Simulation summary

| formula | case | theory | mean Mn–N_ring bond distance [angstrom] | d$_{avg}$(Mn–OH₂) [angstrom] | total number of HBs donated to the outer solvating waters | number of H-bonds accepted by the solute from the outer waters |
|---|---|---|---|---|---|---|
| [Mn(C$_2$H$_3$N$_3$)$_2$(H$_2$O)$_4$]2+ (solvent: water) | octahedral, sextet, ligand bound by 2 ring N, protonated at ring N ×2; ligand, in any protonation state: 1,2,4-triazole | B3LYP-D4/C-PCM with 12 explicit outer waters | 2.233 | 2.247 | 9 | 4 |